1. ReF6 + AlH3 → ReHF5 + AlH2F ligand-exchange transition state in the gas phase, doublet path, step 1 of 2: ωB97X-D3(BJ) rhenium–fluorine distance for the bond that the reaction cleaves 1.94 Å, Mayer bond order of the reaction's scissile Re–F bond 0.67, aluminum–hydrogen distance for the bond that the reaction cleaves 1.62 Å, Mayer bond order of the reaction's scissile Al–H bond 0.78, Re–H separation for the bond created by the reaction 2.63 Å, Re–H Mayer BO (bond made in the reaction) 0.17